formula & space group & case & method & remark & result & experiment \\
\hline
RhAl6Ge2 & P31m & neutral Rh-on-Ge antisite, 54-atom cell, from the pure elements & optB88-vdW & doubtful: it includes the strain energy of another functional's geometry & formation energy -2.47 eV & - \\
(1 0 0)-oriented tetragonal intermetallic Mn$_8$Co surface & I4/mmm & t$_{film}$ = 11.0 Å & PBEsol & doubtful: the cells may be in different spin or electronic states, so their differences needn't come from the stated change & density of states N(E) averaged over approximately E$_F$ ± 0.2 eV 1.077 states/eV per atom & - \\
CaLaCo4As4 & P4/mmm & (101) surface, 3.7 Å film & HSE06 & - & computed energy gap 0.00 eV & - \\
(11$\bar{2}$0)-oriented rhombohedral ordered Ga$_{0.8}$Al$_{0.2}$As$_{0.8}$Sb$_{0.2}$ surface & R3m & t$_{film}$ = 4.1 Å & HSE06 & - & average nearest-neighbor distance ⟨d$_{NN}$⟩ 2.421 Å; film thickness t from the outermost nuclear positions 2.992 Å; shortest nearest-neighbor distance 2.390 Å & - \\
Ir2RhCo4Ni & P4/mmm & neutral Ir vacancy (next to 8 Co and 4 Rh), 32-atom cell & PBEsol & - & mean radial displacement of the defect's first coordination shell (positive outward) -0.036 Å; maximum host-atom displacement Δr$_{max}$ 0.067 Å & - \\
monoclinic intermetallic ScCu$_9$Al$_2$ & C2/m & point defect Al$_{Cu}$ (q = 0) (7-fold site), 36-atom supercell, referenced to the pure elements & r²SCAN+D3(BJ)-ATM & doubtful: it includes the strain energy of another functional's geometry & formation energy -0.73 eV & - \\
tetragonal intermetallic Ti$_4$CoAg & P4/mmm & point defect V$_{Ag}$ (q = 0), 24-atom supercell, referenced to the pure elements & HSE06 & doubtful: it includes the strain energy of another functional's geometry & formation energy 1.45 eV & - \\
BaInAs & Pnma & - & LDA & doubtful: it includes the strain energy of another functional's geometry & formation energy from the elements -0.84 eV atom⁻¹ & - \\
rhombohedral barium molybdenum fluoride (BaMoF$_6$) & R$\bar{3}$ & point defect Cr$_{Mo}$, 1 out of 4 & PBEsol & - & ΔE$_{sub}$ -0.77 eV & - \\
monoclinic titanium manganese oxide (TiMnO$_4$) & P2/c & (0 0 1) facet, t$_{film}$ = 7.3 Å & LDA & not the ground state & net spin moment 0.50 μB per atom & - \\
(1 1 0)-oriented cubic intermetallic Ca$_2$PtPd surface & Fm$\bar{3}$m & t$_{film}$ = 7.3 Å & r2SCAN & - & average nearest-neighbor distance ⟨d$_{NN}$⟩ 2.939 Å; film thickness t from the outermost nuclear positions 5.016 Å; shortest nearest-neighbor distance 2.865 Å & - \\
tetragonal lanthanum manganese ruthenium carbide (LaMnRuC$_2$) & I$\bar{4}$m2 & point defect V$_{Mn}$ (q = 0), simulation box of 25 atoms & PBEsol+DMFT & - & largest screened d-shell local moment in the paramagnetic phase 0.446 μ_B; max. d-shell μ$_{inst}$ 1.966 μ_B & - \\
monoclinic vanadium tungsten arsenide (VWAs$_8$) & C2 & - & HSE06 & - & computed energy gap 0.00 eV & - \\
In3GaSb3As & Pm & - & HSE06 & - & computed energy gap 0.26 eV & - \\
(1 1 0)-oriented tetragonal intermetallic V$_5$Cr$_4$Zn surface & P4/mmm & t$_{film}$ = 6.2 Å & r2SCAN & - & surface energy γ 2.98 J m⁻² & - \\
tetragonal intermetallic Hf$_5$Ru$_4$Co & P4/mmm & - & PBEsol & - & lowest zone-centre optic mode frequency (negative when imaginary) 44.96 cm^-1 & - \\
SrPdP & P63/mmc & (11-20) surface, 6.1 Å film & BLYP & - & computed energy gap 0.00 eV & - \\
orthorhombic tungsten vanadium oxide (WVO$_4$) & Pbcn & - & PBEsol & not the ground state; doubtful & formation energy from the elements -2.21 eV atom⁻¹ & - \\
tetragonal Ba$_2$BiCa$_2$SSb & I4mm & - & r2SCAN & - & volume per atom 36.0 Å3/atom & - \\
full-Heusler HfNi$_2$Sn & Fm$\bar{3}$m & - & HISS & - & computed energy gap 0.00 eV & band gap = 0 eV (Heusler, a metal, no gap) \\
monoclinic intermetallic TaTi$_3$Mo$_5$ & Cm & - & SCAN+rVV10 & - & density of states N(E) averaged over approximately E$_F$ ± 0.4 eV 1.054 states/eV per atom & - \\
EuZn11 & I41/amd & Ni substituting for Zn (site 1 of 3), 1 in 22 & PBEsol & - & a-axis lattice constant 10.41 Å; lattice constant c 6.671 Å; mean dopant–neighbour distance over the 12 closest atoms 2.742 Å; relative variation of the volume per atom -1.444 % & - \\
Cd4SnGe3As8 & C2 & - & vdW-DF-cx & doubtful: it includes the strain energy of another functional's geometry & formation energy from the elements -0.03 eV atom⁻¹ & - \\
hexagonal lanthanum zinc silicide (LaZnSi) & P$\bar{6}$m2 & (11$\bar{2}$0) facet, t$_{film}$ = 16.7 Å & r2SCAN & - & workfunction 3.44 eV & - \\
rhombohedral cesium gallium fluoride (Cs$_3$GaF$_6$) & R$\bar{3}$ & point defect S$_{F}$, 1 out of 24 & PBEsol & - & computed width of the largest electronic gap close to E$_F$ 3.683 eV; computed occupied-unoccupied gap 0.444 eV & - \\
tetragonal AtCs$_4$O$_5$ & I4 & point defect N$_{O}$ (site 2 of 2), 1 out of 15 & r2SCAN & - & lattice constant c 6.231 Å; average nearest-neighbor distance at the doped site 1.976 Å; relative variation of the volume per atom 0.817 % & - \\
orthorhombic intermetallic BaIr$_2$In$_5$ & Immm & - & BEEF-vdW & - & density of states N(E) averaged over approximately E$_F$ ± 0.2 eV 0.509 states/eV per atom & - \\
tetragonal strontium ruthenium phosphide (SrRuP) & P4/nmm & point defect Ru$_{i}$ (q = 0), 24-atom supercell, referenced to the pure elements & MACE-MPA-0 (machine-learned potential) & - & formation energy 1.37 eV & - \\
monoclinic ordered Sn$_{0.4}$Ge$_{0.6}$ & C2/m & point defect V$_{Ge}$ (q = 0) (site 1 of 3), simulation box of 30 atoms & r2SCAN & - & density of states N(E) averaged over approximately E$_F$ ± 0.4 eV 0.205 states/eV per atom & - \\
palladium telluride (Pd$_2$Te) & - & (001)-oriented film, approx. thickness 12 Å, Ni instead of the outermost Pd & r2SCAN & - & density of states N(E) averaged over approximately E$_F$ ± 0.2 eV 0.640 states/eV per atom & - \\
(1 1 0)-oriented tetragonal intermetallic AuZn$_2$Ga surface & P4/mmm & t$_{film}$ = 4.9 Å & LDA & - & density of states N(E) averaged over approximately E$_F$ ± 0.2 eV 0.331 states/eV per atom & - \\
tetragonal gold aluminum sulfide (AuAlS$_2$) & P4$_2$/m & (1 0 1) facet, t$_{film}$ = 12.5 Å & r2SCAN & - & average nearest-neighbor distance ⟨d$_{NN}$⟩ 2.255 Å; film thickness t from the outermost nuclear positions 12.02 Å; shortest nearest-neighbor distance 2.113 Å & - \\